First-principles data

At the DFT (r2SCAN) level, the (001) Ge2 Sr1 Zn2 surface (space group I4/mmm, #139) (half a plane of Sr termination above Ge) shows a surface formation energy of 0.84 J m-2.

According to DFT (r2SCAN), the (100) Cu1 Pr1 Sb2 surface (space group P4/nmm, #129) (Cu1 Pr1 Sb2 termination above Cu1 Pr1 Sb2) has a surface formation energy of 0.87 J m-2.

According to r²SCAN+rVV10, the (101) Ba1 In1 P1 surface (space group Pnma, #62) (Ba (out of BaP) termination above P (out of BaP) and Ba) has a surface formation energy of 0.75 J m-2.

At the r²SCAN+rVV10 level, the (011) surface of K2NaAlP2 (space group Ibam) (ending in P over K) shows a surface formation energy of 0.63 J m-2.

According to r²SCAN+U, the (131) Mg5 Ni1 O6 surface (space group C2/m, #12) (Mg5 Ni1 O6 termination above Mg5 Ni1 O6) has a surface formation energy of 1.10 J m-2.

At the DFT (r2SCAN) level, the (110) surface of rock-salt MgS (space group Fm-3m) (ending in MgS over MgS) shows a surface formation energy of 1.04 J m-2.

At the r²SCAN+rVV10 level, the (102) ordered Mg₀.₂₅Cd₀.₂₅Zn₀.₅Se surface (space group I4̄2m, #121) (MgCdZn₂Se₄ termination above MgCdZn₂Se₄) shows a surface formation energy of 0.54 J m-2.

According to DFT (r2SCAN), the (001) B1 N1 Nb2 surface (space group Cmcm, #63) (B1 N1 Nb2 termination above B1 N1 Nb2) has a surface formation energy of 3.05 J m-2.

According to r²SCAN+rVV10, the (310) surface of K2AuSb (space group Cmcm) (ending in Sb over 2 K) has a surface formation energy of 0.49 J m-2.

According to DFT (r2SCAN), the (100) C4 N4 Pt1 Zn1 surface (space group P4₂/mcm, #132) (half a plane of Zn termination above 2 N) has a surface formation energy of 0.33 J m-2.

According to DFT (r2SCAN), the (101) La1 O1 Sn1 surface (space group P4/nmm, #129) (Sn termination above O) has a surface formation energy of 0.67 J m-2.

At the DFT (r2SCAN) level, the (101̄) S3 V2 surface (space group P2₁/m, #11) (S termination above S and V) shows a surface formation energy of 0.28 J m-2.

According to DFT (r2SCAN), the (001) Cu1 Ni3 surface (space group C2/m, #12) (half a plane of Cu termination above Ni) has a surface formation energy of 2.29 J m-2.

According to DFT (r2SCAN), the (100) Ge2 Ni1 surface (space group Cmce, #64) (half a plane of Ge termination above Ni) has a surface formation energy of 1.23 J m-2.

At the r²SCAN+rVV10 level, the (100) NaCl-type TbSb surface (TbSb termination above TbSb) shows a surface formation energy of 0.77 J m-2.

At the DFT (r2SCAN) level, the (100) Ag1 Au1 F4 surface (space group I4/mcm, #140) (2 F termination above AgAu) shows a surface formation energy of 0.25 J m-2.